DFT results

Crystal; Symmetry; System; Theory; Result
V₂K₄O₇; C2, monoclinic; -; r²SCAN; "mass density 2.73 g/cm^3; ΔE vs. competing phases -10 meV/atom; cohesion energy 4.98 eV atom⁻¹"
LiFe2CuAs2; P4/nmm; -; r²SCAN; "mass density 6.43 g/cm^3; ΔE vs. competing phases 27 meV/atom; cohesion energy 3.68 eV atom⁻¹; density of states at the Fermi energy 0.47 per eV per atom"
Li2PdI6; P-31m; -; r²SCAN+rVV10; "mass density 5.33 g/cm^3; cohesion energy 2.39 eV atom⁻¹"
Sc8Ni2Ru3Rh3; Pm-3m; -; r²SCAN; "mass density 6.97 g/cm^3; ΔE vs. competing phases -2 meV/atom; cohesion energy 5.57 eV atom⁻¹; density of states at the Fermi energy 0.35 per eV per atom"
CrV₂BC₂; Cmcm, orthorhombic; -; r²SCAN; "mass density 5.80 g/cm^3; ΔE vs. competing phases 91 meV/atom; cohesion energy 6.17 eV atom⁻¹; density of states at the Fermi energy 0.38 per eV per atom"
PtMnAs; P4/nmm, tetragonal; -; GGA-PBE; "mass density 10.89 g/cm^3; ΔE vs. competing phases 324 meV/atom; cohesion energy 4.25 eV atom⁻¹; density of states at the Fermi energy 0.40 per eV per atom"
PbCoLu; P6̄2m, hexagonal; spin-unpolarized; r²SCAN; "mass density 12.57 g/cm^3; cohesion energy 4.10 eV atom⁻¹; density of states at the Fermi energy 0.832 per eV per atom"
CdCs₂F₄; I4/mmm, tetragonal; -; r²SCAN+rVV10; "mass density 5.23 g/cm^3; ΔE vs. competing phases -7 meV/atom; cohesion energy 3.75 eV atom⁻¹"